MgPbSeTe in R3m, neutral Se_Pb center, 28-atom cell, from the pure elements by PBE (remark: doubtful) → formation energy 1.99 eV
Mo3ReS6Se2 in Cm, neutral Vac_Mo center (site 2 of 3), 24-atom cell, from the pure elements by PET-OMAD-S (machine-learned potential) (remark: doubtful: it includes the strain energy of another functional's geometry) → formation energy 5.74 eV
Mo2S7SeW2 in Cm, neutral Vac_S center (site 4 of 7), 24-atom cell, from the pure elements by PBE+D3(BJ) → formation energy 3.57 eV
MoN in P63/mmc, neutral Vac_Mo center (site 1 of 2), 32-atom cell, N-rich by rVV10 (remark: doubtful: it includes the strain energy of another functional's geometry) → formation energy -0.84 eV
GeSi2O6 in C2, neutral Ge vacancy, 36-atom cell, from the pure elements by WC (remark: doubtful: it includes the strain energy of another functional's geometry) → formation energy 12.15 eV
MgO2Zn in P3m1, neutral Vac_O center (next to 3 Mg and 1 Zn), 36-atom cell, from the pure elements by SevenNet-0+D3(BJ) (machine-learned potential) → formation energy 6.26 eV
CHfN3Ti3 in R3m, neutral Vac_Hf center, under +4.5% of biaxial strain in the (0001) plane, 32-atom cell, from the pure elements by PET-OMat-S (machine-learned potential) → formation energy 3.49 eV
C4GeSi4Sn in P3m1, neutral C_Si center (site 2 of 4), 30-atom cell, from the pure elements by PBE → formation energy 4.39 eV